Calculated properties

| Compound | System | Theory | Remark | Length of the shortest molybdenum–molybdenum bond [Å] | Maximum bond distance r_max(Mo–Mo) [Å] | min. Mo-Cl bond length (Cl in adsorbate) [Å] | Distance from Mo to its farthest bonded Cl neighbour in the adsorbate [Å] |
|---|---|---|---|---|---|---|---|
| bare Mo(110) | surface Mo atom (bonded to 10 Mo, and to 2 Cl of the adsorbate; 0.1 Å above the adsorbate-free surface's top heavy atom) beside the adsorbed product of the step MoCl4* → MoCl3* + Cl* (earlier: MoCl5 dissociates at its bond to Cl), coverage 0.89 per nm² | r²SCAN+rVV10 | the product may have lower forms | 2.69 | 3.19 | 2.63 | 2.77 |